Calculated properties

NH2 adsorbed on CH2CHCH2-precovered Ir(111) with 2.9 CH2CHCH2 per nm², 1.03 nm² cell | RPBE//rev-vdW-DF2 (remark: the same calculation in rev-vdW-DF2 missed its lab check on clean surfaces) | ΔE_f [NH3(g)/H2(g) reference]: 0.54 eV | shift in adsorption energy vs. the clean surface (positive if weaker): 0.46 eV
amorphous Ga-Zn-O with Ga:Zn = 1:2, O atom (bonded to 2 Ga and 1 Zn; 2.42 Å from the defect) at an O vacancy holding two H (charge +2; as one H on metal and a hydroxyl; the missing O was bonded to 1 Ga and 3 Zn; nearest metals Ga at 1.7 Å, Zn at 2.1 Å, Zn at 2.3 Å, Zn at 2.9 Å and Ga at 3.4 Å) | HSE06 on r²SCAN geometries (remark: such values missed their lab check; a learned potential made the glass) | electric quadrupole coupling constant C_Q of the O-17 nucleus: 5.67 MHz
[TeO(OH)2(H2O)](aq) + H3PO4(aq) = [Te(H2PO4)(OH)3](aq) + H2O, ligand, in any protonation state: phosphate | ωB97M-V/SMD//B3LYP-D4 with no outer waters (remark: not checked against measurements, and ωB97M-V/SMD's mean absolute error on binding constants is 9.3 log units) | log10(K_eq) at T = 25 °C: 4.1 | standard reaction free energy ΔG° at 25 °C: -23.4 kJ mol⁻¹
pristine (111) facet of Ag, ordered monolayer of the carboxylic acid C11H5F17O2 (R-COOH → RCOO* + ½ H2, R = 1H,1H,2H,2H-perfluorodecyl), 2.32 molecules per nm², 1 per cell | optB88-vdW on rev-vdW-DF2 geometries (remark: not checked against measurements; noisy by about 0.05 eV) | surface work function prior to functionalisation: 4.80 eV
NH3-assisted hydrolysis of the Ge–Si bond in the SiGe cluster model GeH3-SiH3 in aqueous solution, 3 further explicit waters, etchant at 1 mol/L, direct path with no adduct | PBE0-D3(BJ)/SMD//B3LYP-D4 (remark: this method missed its lab check; no saddle was found, so a constrained structure stands in for it) | free energy of TS1 with respect to the isolated reactants at 25 °C (Ge–O bond forming, Ge–Si bond breaking, hydrogen transfer): 149.4 kJ mol⁻¹
bilayer of GaSe-type Ga2SSe (S-Ga-Ga-Se from the bottom) on ZrS2 in AbC AccA stacking, sites lettered from the bottom, anions in capitals, strained to a common lattice | optB86b-vdW (remark: not checked against measurements) | electrostatic potential difference (vacuum above minus vacuum below): 289.9 mV | rigid-layer shear mode frequency: 17.2 cm^-1 | interlayer breathing mode of rigid layers: 34.9 cm^-1
amorphous phase of La2Si2O7, one H2O molecule, at one cell's bottleneck, in a ring of 2 La, 3 Si and 5 O atoms, centred 1.6 Å from the nearest atom of the undisturbed glass, closest contact H to O 1.39 Å | transition-state theory on r²SCAN+rVV10 (remark: not checked against measurements; a learned potential made the glass; bonds of the glass change; for the intact gas, which may also react with the glass; a lower path may be missing; uncertain by an order of magnitude or more; a real film may be far more permeable) | base-10 logarithm of the gas permeability of that cell in mol/(m·s·Pa) at 200 °C in the dilute limit: -27.4 | base-10 logarithm of the gas permeability of that cell in mol/(m·s·Pa) at 400 °C in the dilute limit: -24.2 | base-10 logarithm of the gas permeability of that cell in mol/(m·s·Pa) at 900 °C in the dilute limit: -20.8
4H-SiC [P6_3mc, No. 186], P_Si-Mg_Si, 4H polytype, charge +1, spin 1, on the quasi-cubic site of Si and the quasi-cubic site of Si, about C1 symmetry | HSE06 | total spin population on the C atoms: 1.83 electrons | total spin population on the Mg atoms: 0.10 electrons | total spin population on the P atoms: 0.00 electrons | total spin population on the Si atoms: 0.06 electrons
zinc-blende GeSi, Rh_Si, ordered model, neutral, 1 unpaired electron, 1e20 defects/cm³, 300 K, relaxation-time approximation | HSE06 (partly with r²SCAN force constants) + T-matrix and Boltzmann transport (remark: the same calculation in r2SCAN missed its lab check; leaves out scattering by the defect's spin or reorientation; rough, as its electronic state depends on the k-points; the real, disordered material conducts heat much less well) | frequency below which phonons carry 50% of the heat: 3.1 THz | cutoff phonon mean free path for 50% accumulation of κ_lat: 58 nm
intermediate minimum on the potential energy surface for the gas-phase ligand exchange WHCl4 + BH3 → WH2Cl3 + BH2Cl, doublet, with both the old and the new bonds, off the path | ωB97X-V | B–Cl distance (bond formed in the reaction): 1.94 Å | Mayer bond order (MBO) of the B–Cl bond created during the reaction: 0.73
abstraction reaction SiH(CH3)3 + F → Si(CH3)3 + HF in the gas phase | PBE0-D3(BJ) on a saddle from the learned potential OrbMol-v2 (remark: not checked against measurements; DFT didn't confirm this saddle) | TS electronic energy relative to isolated reactants (doublet surface): -8.0 kJ mol⁻¹
gaseous SbH2(OMe), name: dihydrido(methoxo)antimony | binary-encounter-Bethe (BEB) theory on G0W0 levels//ωB97X-D3(BJ) (remark: not checked against measurements) | total electron-impact ionization cross section at 10 eV: 0.000743 Å² | total electron-impact ionization cross section at 12 eV: 0.587 Å² | total electron-impact ionization cross section at 15 eV: 1.89 Å² | total electron-impact ionization cross section at 20 eV: 4.29 Å² | total electron-impact ionization cross section at 30 eV: 7.55 Å² | total electron-impact ionization cross section at 50 eV: 9.91 Å²
beta-Ga2O3 [C2/m], Zn on Ga's site next to interstitial H, in its lowest form at each charge | HSE06 (remark: not checked against measurements) | defect relaxation volume for q = 0: 5.1 Å3 | slope of the defect formation energy versus biaxial strain in the (001) plane (tensile positive) for charge state 0: -55 meV/% | formation energy change per unit tensile strain under [100] uniaxial stress, defect charge 0: -20 meV/%
amorphous Al2O3 on an amorphous InGaZnO4 substrate, Ga atom (bonded to 1 N at 1.78 Å and 2 O at 1.78 to 1.79 Å; bonded to the added N; 0.8 Å into the amorphous InGaZnO4 from the interface) at an O vacancy with 2 N in place of 2 O beside it (charge 0; 0.6 Å into the amorphous InGaZnO4 from the interface) in a stack | PBEsol ΔSCF on HSE06 geometries (remark: atoms' shifts narrowly missed their lab check; one small model of the interface; includes a wider rearrangement of the stack) | ΔE_B(Ga 2p) relative to the same atom in the defect-free system: 0.83 eV | Ga 2p ΔBE, initial-state part (with defect minus without, same atom): 1.18 eV | final-state component of the Ga 2p CLS vs. the same atom in the defect-free cell: -0.35 eV
single-layer SnS-type Si2SSe with upper Si/S and lower Si/Se atoms, in a form with the polar displacement along the diagonal, on its own relaxed lattice | r2SCAN (remark: not checked against measurements; the gap closes away from the polar form, so it's sensitive to the k-mesh; the gap closes, so it's sensitive to the k-mesh) | total-energy difference E − E(polar): 317.73 meV per 4-atom cell
Al8SbAs7 [F-43m, No. 216], Ag_i, an ordered alloy, in the growth that favours it most, with chemical potentials relative to the elements of 0 eV for Ag | r²SCAN with HSE06 band edges + a hydrogenic model with r²SCAN's band mass (remark: a lower state may be missing; not checked against measurements) | defect formation energy at the valence band maximum (q = 0): 2.48 eV